Simulation summary

r2SCAN+U run on VLiK2Cl6 (No. 225) finished: energy offset ΔE to the next same-spin valence band = 0.01 eV